[r²SCAN+U] MnPtSeO6 (P-31c): modulus of elasticity in shear = 70 GPa, E = 181 GPa
[r²SCAN+rVV10] GaGdCl (R-3m, rhombohedral): modulus of elasticity in shear = 25 GPa, E = 62 GPa
[r²SCAN+U] MnGeP4O14 (P1, triclinic): modulus of elasticity in shear = 55 GPa, E = 137 GPa
[DFT-r2SCAN] Co2FeMn (P4/mmm, tetragonal): modulus of elasticity in shear = 125 GPa, E = 311 GPa
[DFT-r2SCAN] Cu2SrGeSe4 (Ama2, orthorhombic): modulus of elasticity in shear = 25 GPa, E = 64 GPa
[r²SCAN+U] Cu3Mg(OH)6Cl2 (R-3m): modulus of elasticity in shear = 26 GPa, E = 70 GPa
[DFT-r2SCAN] Re5Ta4Hf (P4/mmm, tetragonal): modulus of elasticity in shear = 137 GPa, E = 353 GPa
[DFT-r2SCAN] Nb5Ti5Ge6 (Amm2, orthorhombic): modulus of elasticity in shear = 61 GPa, E = 162 GPa